Simulation summary

Q: What does r²SCAN+rVV10 give for the reaction OH* + AcOH → OAc* + H2O (AcOH = acetic acid) on β-Si3N4(0001) surface with OH and NH densities of 6.0 and 6.0 nm⁻², respectively (1.50 nm² supercell) (remark: the slab has a lower form)?
A: The Bader charge of the reacting Si atom at the transition state is 3.23 e and the Bader charge of the reacting H atom at the transition state is 0.64 e.

Task: estimate the r²SCAN+rVV10 result for the ligand transfer F* + BBr3 → Br* + BFBr2, which hands Br to a top Si atom (originally bonded to 3 O and 1 F) on α-cristobalite SiO2(101) with 4.9 F per nm² (1.63 nm² cell).
Answer: Bader charge of the reacting Si atom at the transition state 3.28 e, Bader charge of the reacting F atom at the transition state -0.90 e, Bader charge of the reacting B atom at the transition state 1.79 e and Bader charge of the reacting Br atom at the transition state -0.52 e